* tetragonal LiInP2 in P-421m, no. 113: r2SCAN+rVV10 net magnetic moment μ 0.00 μB/atom
* tetragonal Pr6YGa in P4/mmm, no. 123: DFT (r2SCAN) (remark: 4f moments left out) net magnetic moment μ 0.00 μB/atom
* tetragonal Na4NbO4 in I-42m, no. 121: DFT (r2SCAN) net magnetic moment μ 0.00 μB/atom
* trigonal NaFe2PtO4 in P-3m1, no. 164: r2SCAN+U net magnetic moment μ 0.00 μB/atom